First-principles data

ZrTiNSe (R3m) by HSE06 hybrid DFT → electronic DOS in a window of about ±0.2 eV centered on the Fermi energy 0.416 states/eV per atom, average Fermi velocity 5.343 10⁵ m/s